First-principles data

In5AuY (space group P4/mmm, tetragonal) was studied in DFT-r2SCAN, where its interband ε2 at 3 eV equals 15 and its interband ε2 at 5 eV equals 4.0.
Within DFT-r2SCAN, Pb2HgMg6 (space group P-62m, hexagonal) is found to have a R(450 nm) of 69 %, a R(550 nm) of 74 %, a R(633 nm) of 72 % and a R(650 nm) of 71 %.
Within DFT-r2SCAN, Ru2CoMn3As3 (space group Amm2, orthorhombic) is found to have a net spin moment of 1.28 μ_B/atom.
Within DFT-r2SCAN, Ga5Ni4La2 (space group Fmmm, orthorhombic) is found to have an electric field gradient Vzz at La of 10.0 ×10²¹ V/m², a quadrupole asymmetry parameter for lanthanum of 0.23, a magnitude of the La quadrupole coupling constant of 49.8 MHz, a La NQR frequency ν_NQR (highest line) of 10.6 MHz, an electric field gradient Vzz at Ni of -2.08 ×10²¹ V/m² and a quadrupole asymmetry parameter for nickel of 0.26.
Within r2SCAN+U, Ni4Cu3CaO12 (space group Im-3, cubic) is found to have a wavelength of the dip in reflectivity of 520 nm and a R at the reflectance dip of 26 %.
UCl4F (space group I4/m, tetragonal) was studied in r2SCAN+rVV10, where its mean net atomic charge of U from Bader analysis equals 2.64 e, its mean net atomic charge of Cl from Bader analysis equals -0.48 e and its mean net atomic charge of F from Bader analysis equals -0.72 e.
Within DFT-r2SCAN, SnSrRb2O4 (space group I-4, tetragonal) is found to have an electron effective mass in the ab plane of 0.45 m_e and an electron effective mass along [001] of 0.43 m_e.
NbSeSCl2 (space group P-1, triclinic) was studied in r2SCAN+rVV10, where its formation energy per atom equals -1.22 eV/atom.
GaCs5Br6 (space group C2/m, monoclinic) was studied in r2SCAN+rVV10, where its mean net atomic charge of Cs from Bader analysis equals 0.83 e, its mean net atomic charge of Ga from Bader analysis equals 0.68 e and its mean net atomic charge of Br from Bader analysis equals -0.81 e.
Ba2Ag2SbP (space group P-6m2) was studied in r2SCAN+rVV10, where its shear modulus equals 31.5 GPa, its Young's modulus (Y) equals 78.3 GPa, its Poisson ratio equals 0.25, its density equals 6.24 g/cm3, its inverse volume compressibility equals 49.1 GPa and its universal anisotropy equals 0.21.
Ca4SiSb (space group P4/mmm) was studied in DFT-r2SCAN, where its color coordinate L* equals 62, its color coordinate a* equals -2, its CIELAB yellow-blue coordinate b* equals -4 and its chroma C* equals 4.
In3AgMg12 (space group P4/mmm, tetragonal) was studied in DFT-r2SCAN, where its electronic DOS at the Fermi energy equals 0.36 per eV per atom.